Task: estimate the LAK ΔSCF on r2SCAN geometries result for a Zn atom (neighbours O at 1.92, 1.92, 2.04 and 2.22 Å; nearest metal Zn at 2.95 Å) in amorphous InGaZnO4 of low density (5.24 g/cm³) (defect-free, quenched sample 2) (remark: not checked against measurements; a learned potential made the glass).
Answer: ΔEB(Zn 2p) with respect to the pristine-film Zn average 0.14 eV

Q: What does HSE06 on r2SCAN geometries give for an O atom (bonded to 3 In and 1 Zn; 3.19 Å from the defect) at an O vacancy (charge 0; the missing O was bonded to 3 In; nearest metals In at 2.0 Å, In at 2.1 Å, In at 2.3 Å, In at 2.9 Å and Zn at 3.2 Å) in amorphous In-Ga-Zn oxide (In:Ga:Zn = 10:1:1) (remark: such values missed their lab check; a learned potential made the glass; it may ionize in a larger cell)?
A: The C_Q(¹⁷O) is 1.71 MHz.

Q: What does PBEsol + Boltzmann transport with a constant mean free path give for Ta2B (ditantalum boride) (I4/mcm) (r2SCAN structure) (remark: the same calculation in r2SCAN missed its lab check; the lattice has imaginary phonons at 295 K in one or more functionals; so anisotropic that a polycrystal's value can lie far from the mean)?
A: The apparent charge-carrier density from the modulus of the mean Hall constant at 295 K is 5.62 ×10²² cm⁻³ and the ratio of Hall mobility to mean free path (in nm) at 295 K is 0.943 cm²/(V s).

Task: estimate the r2SCAN ΔSCF on r2SCAN+rVV10 geometries result for a C atom (in CH3; bonded to 3 H, and to Si of the surface) of reacted GaMe3 (split into C2H6Ga (on O) and CH3 (on Si)) on amorphous SiO2 bearing 4.1 silicon-bound CH3 groups per square nanometer (coverage 0.69 per nm²) (remark: not checked against measurements; one small patch, and a learned potential made the glass; other products may be lower).
Answer: C 1s core-level shift relative to C bonded to 3 H and Ga in gas-phase GaMe3 -0.30 eV, initial-state part of the C 1s shift (relative to C bonded to 3 H and Ga in gaseous GaMe3) 0.39 eV and final-state (screening) part of the C 1s shift (relative to C bonded to 3 H and Ga in gaseous GaMe3) -0.69 eV

Task: estimate the HSE06-D3//r2SCAN+rVV10 result for SiH3(NMe2) adsorbed on bare AlN(10-10) (coverage 1.08 per nm², reacted: split into SiC2H8N (on Al and N) and H (on Al), 1 Si-H bond opened) (remark: not checked against measurements; other products may be lower).
Answer: reaction energy for chemisorption from the gas, with reaction at the surface (negative = exothermic) -4.24 eV

Q: What does rev-vdW-DF2//r2SCAN+rVV10 give for adsorbed SO2 on a bare monoclinic ZrO2 (-111) surface (coverage 0.75 per nm², intact) (remark: not checked against measurements)?
A: The adsorption energy, defined as E(adsorbate/surface) − E(surface) − E(free adsorbate) is -1.95 eV.

Q: What does HSE06 hybrid DFT give for a Pd substitutional on Si in β-silicon nitride (net spin 2 μB at charge -2 and 1 μB at charge -3) (remark: such energies were too low in their lab check)?
A: The Eem for electron capture at q = -2 (vertical, if radiative) is 0.93 eV, the Franck-Condon photoionization energy for electron release from charge -3 is 3.34 eV, the vertical luminescence energy for valence-band hole capture, initial defect charge -3 is 2.43 eV and the vertical valence-band-to-defect transition energy, initial charge -2 is 4.83 eV.

Q: What does ωB97M-V//ωB97X-D3(BJ) give for the gas-phase dissociation TaCl2(NMe2)⁻ → TaCl2 + NMe2⁻ (remark: not checked against measurements; a ground state's spin is unsure)?
A: The energy of dissociation at 0 K is 4.47 eV.